Calculated properties

Within DD-r2SCAN, interstitial W in alpha-Al2O3 (R-3c) (net spin 0 μB at charge 0 and 1 μB at charge -1) (remark: a lower electronic state was found; one charge is never the lowest (negative U); such values missed their lab check) is found to have a vertical photoionization energy (electron release from charge -1) of 4.90 eV and a vertical emission energy if radiative (hole capture at charge -1) of 5.25 eV.

B at a vacancy trap site in Ta (tantalum metal) (Im-3m, No. 229) was studied in RPBE on rescaled r2SCAN geometries (remark: not checked against measurements), where its log10 of the vacancies per host atom needed to trap half of the B (100 °C) equals -15.9, its log10 of the vacancies per host atom needed to trap half of the B (400 °C) equals -9.5 and its log10 of the vacancies per host atom needed to trap half of the B (800 °C) equals -6.6.